Computed values

[r²SCAN] Cd2ZnTe3(100) surface (space group C2), film 6.7 angstroms in thickness: specific surface energy = 0.30 J/m²
[r2SCAN+rVV10] Pb2Sn4S3Se3(10-10) surface (space group P-3m1), film 10.8 angstroms in thickness: specific surface energy = 0.42 J/m²
[HSEsol] SrPt2CuSi2(10-10) surface (space group P-3m1), film 3.6 angstroms in thickness (remark: doubtful: it includes the strain energy of another functional's geometry): specific surface energy = 1.79 J/m²
[WC] SnPtGe(110) surface (space group F-43m), film 8.8 angstroms in thickness (remark: doubtful: it includes the strain energy of another functional's geometry): specific surface energy = 0.76 J/m²
[vdW-DF3-opt1] SrPdNiGa5(010) surface (space group Imm2), film 17.8 angstroms in thickness (remark: doubtful: it includes the strain energy of another functional's geometry): specific surface energy = 1.18 J/m²
[r2SCAN+rVV10] Pd2Ga2Al(11-20) surface (space group P-3m1), film 8.4 angstroms in thickness: specific surface energy = 1.47 J/m²
[r²SCAN] Cu5Al4(110) surface (space group I4/mmm), film 16.7 angstroms in thickness: specific surface energy = 1.50 J/m²
[EAM (force field)] Co2PtNi(100) surface (space group I4/mmm), film 7.2 angstroms in thickness: specific surface energy = 2.38 J/m²
[SevenNet-l3i5 (machine-learned potential)] CaNiAgGe(100) surface (space group P4/nmm), film 5.9 angstroms in thickness: specific surface energy = 0.61 J/m²
[SCAN] B2NP (space group Pmc21), (110) surface, 7.5 Å film (remark: doubtful: it includes the strain energy of another functional's geometry): specific surface energy = 0.51 J/m²
[HSE06] PbSnS2(10-10) surface (space group P-3m1), film 4.7 angstroms in thickness (remark: doubtful: it includes the strain energy of another functional's geometry): specific surface energy = 0.14 J/m²
[PBEsol] Pd5Se(100) surface (space group C2/m), film 3.8 angstroms in thickness: specific surface energy = 1.72 J/m²
[MEAM (force field)] Co2Cu5(100) surface (space group Immm), film 6.1 angstroms in thickness: specific surface energy = 1.53 J/m²
[r²SCAN] ordered LaGa0.8Al0.2(101) surface (space group P4/mmm), film 10.9 angstroms in thickness: specific surface energy = 1.12 J/m²
[LDA] TlCuF3(100) surface (space group I4/mcm), film 5.9 angstroms in thickness (remark: doubtful: it includes the strain energy of another functional's geometry): specific surface energy = 0.42 J/m²
[rigid-ion Morse (force field)] NiGeO3 (space group R-3), (0001) surface, 18.2 Å film: specific surface energy = 1.24 J/m²
[r2SCAN+SOC] Ti2IrSi2(010) surface (space group C2/m), film 5.8 angstroms in thickness (remark: doubtful: it includes the strain energy of another functional's geometry): specific surface energy = 2.41 J/m²
[PBEsol] Cs2CaCl2I2(100) surface (space group I4/mmm), film 10.8 angstroms in thickness: specific surface energy = 0.19 J/m²
[r²SCAN] RhCu2(0001) surface (space group P-3m1), film 6.3 angstroms in thickness: specific surface energy = 1.84 J/m²
[EAM (force field)] Ni2CuAl5(11-20) surface (space group R3m), film 6.9 angstroms in thickness: specific surface energy = 1.26 J/m²
[MEAM (force field)] CoNi(11-20) surface (space group P-6m2), film 7.3 angstroms in thickness: specific surface energy = 1.99 J/m²
[PBEsol] TlHBr2 (space group I4/mcm), (100) surface, 7.3 Å film: specific surface energy = 0.08 J/m²
[r2SCAN+SOC] Ti2MoGe2(101) surface (space group P4/mbm), film 12.3 angstroms in thickness (remark: doubtful: it includes the strain energy of another functional's geometry): specific surface energy = 2.20 J/m²
[PET-OMat-S (machine-learned potential)] RbUAuSe3(110) surface (space group Cmcm), film 11.9 angstroms in thickness: specific surface energy = 0.38 J/m²
[SOGGA] Ca2Pd6Ge3(10-10) surface (space group P-62m), film 18.9 angstroms in thickness (remark: doubtful: it includes the strain energy of another functional's geometry): specific surface energy = 1.09 J/m²
[r²SCAN] BaMg2(10-10) surface (space group P6_3/mmc), film 5.7 angstroms in thickness: specific surface energy = 0.47 J/m²
[r²SCAN] Hf2Au3 (space group P4/nmm), (100) surface, 5.3 Å film: specific surface energy = 2.02 J/m²
[MS-PBEl] RbNa2SbO4(100) surface (space group I-42m), film 8.9 angstroms in thickness (remark: doubtful: it includes the strain energy of another functional's geometry): specific surface energy = 0.45 J/m²
[BLYP] Sr2FeReO6 (space group I4/m), (100) surface, 5.5 Å film (remark: doubtful: it includes the strain energy of another functional's geometry): specific surface energy = 0.81 J/m²
[PBEsol] MgGaNO (space group Pca21), (100) surface, 5.6 Å film: specific surface energy = 1.50 J/m²
[PBEsol] SrVO3(010) surface (space group P2_1/m), film 7.9 angstroms in thickness: specific surface energy = 0.65 J/m²
[PBEsol] La6In2N(111) surface (space group Fm-3m), film 11.6 angstroms in thickness: specific surface energy = 0.83 J/m²